First-principles data

At the PBEsol level, the 180° ferroelectric domain wall parallel to (110) in the polar orthorhombic (Pca2_1) phase of Hf0.5Zr0.5O2 (a twin that exchanges a and b, by the operation (b,-a,-c), cations ordered in planes that alternate along c) (remark: not checked against measurements) shows a cross-wall polarization change (O staying in its cation tetrahedron) of 108.8 μC/cm².